First-principles data

crystal	system	theory	remark	result
atomic F on the Ru/Si-terminated CsCl-type RuSi(110) surface	the most weakly bound atom of an adsorbed layer of 5.5 F atoms/nm² (4 per cell), with the others left on the surface, most stable site	rev-vdW-DF2	metastable, as a structure with another adatom moved lies lower	lowest of the three F normal-mode frequencies in a rigid host 24 cm-1; F local vibrational mode (LVM) frequency, middle of three, host frozen 58 cm-1; largest of the three fluorine vibration frequencies in the rigid-lattice approximation 595 cm-1
TS for inward diffusion of F at Ir(111)	the most weakly bound atom of an adsorbed layer of 5.2 F atoms/nm² (3 per cell), with the others left on the surface, between its most stable site on the surface and that 2.15 to 4.3 Å deep	rev-vdW-DF2	rough, as the saddle is mainly a motion of other atoms; the saddle leads to a state with a displaced host atom; the saddle leads to a state with another adatom moved	ν⊥(F) (lower of two modes perpendicular to the path, fixed host) 384 cm-1; F local vibrational mode (LVM) frequency, higher of two normal to the migration path, host frozen 407 cm-1
subsurface F interstitial in Ru(0001)	weakest-bound F at 5.2 atoms/nm² (3/cell), most stable site at 2.15–4.3 Å depth, others still adsorbed	rev-vdW-DF2	metastable, as a structure with a displaced host atom lies lower	lowest of the three F normal-mode frequencies in a rigid host 327 cm-1; F local vibrational mode (LVM) frequency, middle of three, host frozen 402 cm-1; largest of the three fluorine vibration frequencies in the rigid-lattice approximation 402 cm-1
subsurface interstitial F under the Al-terminated NiAl(100) surface	the most weakly bound atom of an adsorbed layer of 10.6 F atoms/nm² (7 per cell), with the others left on the surface, most stable site 2.15 to 4.3 Å deep	rev-vdW-DF2	-	lowest of the three F normal-mode frequencies in a rigid host 179 cm-1; F local vibrational mode (LVM) frequency, middle of three, host frozen 185 cm-1; largest of the three fluorine vibration frequencies in the rigid-lattice approximation 414 cm-1
atomic fluorine adsorbed on the scandium-terminated (010) surface of ScSi	c shortest, b longest, 1.7 F atoms per nm², ground-state site	rev-vdW-DF2	-	lowest of the three F normal-mode frequencies in a rigid host 141 cm-1; F local vibrational mode (LVM) frequency, middle of three, host frozen 181 cm-1; largest of the three fluorine vibration frequencies in the rigid-lattice approximation 328 cm-1
added fluorine atom in amorphous Ru80P20	in one cell, at the highest saddle of the easiest endless path, with nearby atoms Ru 2.09, Ru 2.16, Ru 2.19, Ru 2.24 Å away	r²SCAN	a learned potential made the glass; no mode is imaginary here, as the unstable one also moves the host	lowest of the three normal-mode frequencies of fluorine in a rigid host 191 cm-1; vibrational wavenumber of F in the frozen host (intermediate of three modes) 315 cm-1; highest of the three local vibrational mode (LVM) frequencies of F in the frozen host 453 cm-1
subsurface F interstitial in Pd(111)	weakest-bound of 6 F_ads per cell (10.1 nm⁻²) taken to its lowest-energy F_sub site ≤ 2.15 Å deep, the rest remaining F_ads	rev-vdW-DF2	a host atom moved far off its site; metastable, as a structure with a displaced host atom lies lower	lowest of the three F normal-mode frequencies in a rigid host 174 cm-1; F local vibrational mode (LVM) frequency, middle of three, host frozen 237 cm-1; largest of the three fluorine vibration frequencies in the rigid-lattice approximation 424 cm-1